Computed values

r2SCAN gives orthorhombic BiCoO$_{3}$(100) surface in Pnma (ISPIN = 1) a valence band maximum below the vacuum level of 5.09 eV.

r2SCAN+rVV10 predicts that chalcopyrite BeSiAs$_{2}$(110) surface has a valence band maximum below the vacuum level of 5.45 eV.

r2SCAN predicts that rhombohedral HgCd$_{2}$O$_{3}$(10-14) surface in R-3m has a valence band maximum below the vacuum level of 5.17 eV.

r2SCAN+rVV10 gives BeHgTe2(210) in Pna21 a valence band maximum below the vacuum level of 5.37 eV.

r2SCAN predicts that tetragonal CO$_{2}$(101) surface in P4$_{2}$/mnm has a valence band maximum below the vacuum level of 9.16 eV.

r2SCAN gives tetragonal KMgSb(001) surface in P4/nmm a valence band maximum below the vacuum level of 2.36 eV.

r2SCAN predicts that monoclinic Li$_{5}$BeMn$_{2}$N$_{3}$S(010) surface in Pc has a valence band maximum below the vacuum level of 2.89 eV.

r2SCAN+rVV10 gives the (0001) surface of Sr3As4O12Br2 in P-3 a valence band maximum below the vacuum level of 7.91 eV.

r2SCAN predicts that rhombohedral NaF$_{3}$(01-12) surface in R-3m has a valence band maximum below the vacuum level of 8.86 eV.

r2SCAN predicts that monoclinic CaB$_{2}$O$_{4}$(010) surface in P2$_{1}$/c has a valence band maximum below the vacuum level of 7.79 eV.